Within r2SCAN meta-GGA, CdPb2SSe2 in Cmc21 is found to have a crystal density of 7.028 g/cm³, an average nearest-neighbour interatomic distance of 2.687 Å, a unit-cell edge length a of 17.33 Å, a lattice constant b of 6.223 Å, a lattice parameter c of 6.280 Å and an average bond length from Cd to its 4 closest atoms of 2.652 Å.